DFT-r2SCAN run on tetragonal Mg2ScAl (No. 139) finished: DOS within ~0.2 eV of EF = 0.566 states/eV per atom
DFT (LDA) run on monoclinic Pt2Ni2Ge3Si (No. 6) finished: DOS within ~0.2 eV of EF = 0.361 states/eV per atom
DFT-HSE06 run on hexagonal Hf3Zr3PtSb2 (No. 189) finished: DOS within ~0.2 eV of EF = 0.400 states/eV per atom
DFT-HSE06 run on orthorhombic Zr2Te (No. 63) finished: DOS within ~0.2 eV of EF = 0.406 states/eV per atom